Computed values

1. ordered Ba0.75Sr0.25B2S4 (space group P422), temperature: 300, mass of: Sr, mass: 137.3: Boltzmann equation in r2SCAN, with Sr's mass set to 137.3 four-phonon contribution to the total scattering rate of heat-carrying phonons at room temperature with one element's mass modified (BTE, r2SCAN) 6 %, phonon MFP at 50% κL accumulation at room temperature from the r2SCAN BTE with the atomic mass of one element modified 18.2 nm